Pt$_2$Si in P$\bar{6}$2m
functional: PBE
density of states within about 0.2 eV of the Fermi level: 0.218 states/eV per atom